Simulation summary

formula & symmetry & functional & remark & highest Γ-point phonon frequency [cm^-1] \\
\hline
MgGe3S2Se2 & R-3m & SevenNet-l3i5 (machine-learned potential) & without LO-TO splitting & 252 \\
monoclinic Zr4CoPdP2 & Pm, no. 6 & PET-OMat-S (machine-learned potential) & without LO-TO splitting & 334 \\
tetragonal LaPt2Al2 & P4/nmm, no. 129 & SevenNet-0 (machine-learned potential) & without LO-TO splitting & 273 \\
hexagonal Ca3Ag3BiP2 & P-6, no. 174 & DFT-PBEsol & without LO-TO splitting & 239 \\